Simulation summary

compound, symmetry, system, measured, functional, surface energy [J/m2]
rock-salt KCl, Fm-3m, "(110) surface, 11.0 Å film", KCl (Fm-3m): surface energy 0.11 J/m² (298 K), PBEsol, 0.28